Calculated properties

compound; space group; system; theory; remark; result
Sc2TaNbO8; P2; P2 order with 75% unlike pairs; MACE-MPA-0 (machine-learned potential); -; volume 12.0 Å^3/atom
AlGaNAs; Pm; -; PET-OMat-S (machine-learned potential); without LO-TO splitting; highest optical phonon frequency at Γ 697 cm⁻¹